First-principles data

Compound; Symmetry; Theory; Remark; Magnetic moment [μB per atom]; experiment
blue vitriol (CuSO₄·5H₂O); -; r2SCAN+D4; -; 0.0; -
Na2Ti2As2O; I4/mmm; r2SCAN meta-GGA; in its own antiferromagnetic order; 0.0; -
Pb₃Sc₅; P6₃/mcm, No. 193; HSE06+D3; -; 0.0; -
YMnO3; P63cm; rVV10; in its own antiferromagnetic order; 0.0; YMnO3 (hexagonal, P63cm): saturation moment per atom 0.04 μB (in a saturating field, average per Mn over oxygen-deficient strained film on Al2O3 with coexisting ferromagnetic and antiferromagnetic regions, SQUID magnetometry)
MnP-type chromium arsenide; -; AM05; in its own antiferromagnetic order; 0.0; CrAs (zincblende, F-43m): saturation moment per atom 1.5 μB (film, 300 K, epitaxial on GaAs(001), field in plane, SQUID magnetometry)
Pb4FeSb6S14; P21/c; revPBE; "it relaxed far from the starting structure; in its own antiferromagnetic order"; 0.0; -
Mo5Ge3; P63/mcm; optB86b-vdW; -; 0.0; -
Nd3Te4; I-43d; B3LYP; 4f moments left out; 0.0; -
TiNiSb; F-43m; r2SCAN0; in its own antiferromagnetic order; 0.0; -
GaS₈V₄; F4̄3m, No. 216; PBE+D3; -; 0.1; saturation moment per atom 0.062 μB
ThMn12-type titanium beryllide; -; PBE+D3; -; 0.0; -
B2 HfCo; Pm-3m; r2SCAN meta-GGA; -; 0.5; -
jacobsite (manganese ferrite); -; BLYP; -; 0.7; saturation moment per atom 0.657 μB (spinel, 0 K)
CdCl2-type cobalt chloride; -; DFT (PBE); -; 1.0; -
lacunar spinel GaNb₄S₈; -; optB86b-vdW; -; 0.0; -
full-Heusler Cu₂InMn; -; optB86b-vdW; -; 0.9; saturation moment per atom 0.988 μB (Heusler, 0 K)
Mn₃O₈Ta₂; I4₁/a, No. 88; vdW-DF-cx; in its own antiferromagnetic order; 0.0; -
spinel LiO₄Ti₂; -; vdW-DF3-opt2; -; 0.0; -
hexagonal Laves phase Os₂Sc; -; AM05; -; 0.0; -
β-pyrochlore CsO₆Os₂; -; DFT (PBEsol); -; 0.0; -
VAu2; Cmcm; r2SCAN+rVV10; in its own antiferromagnetic order; 0.0; -
red bronze KMo₃O₉; C2/m, No. 12; revPBE; -; 0.0; -
GdH₂NO₅; P2₁, No. 4; PBE+D3; in its own antiferromagnetic order; 0.0; -
orthorhombic ytterbium ferrite; -; PBE0; in its own antiferromagnetic order; 0.0; saturation moment per atom 0.009 μB (orthoferrite, in a saturating field, weak ferromagnetic moment of canted antiferromagnet)